Computed values

At the optB88-vdW//rev-vdW-DF2 level, the reaction cyclo[C(CHCH2)CHCHCHCH]* → cyclo[C(CHCH)CHCHCHCH]* + H* on Mo(110) (remark: the same calculation in rev-vdW-DF2 missed its lab check) shows a barrier height from the adsorbed reactant to the transition state of 0.79 eV.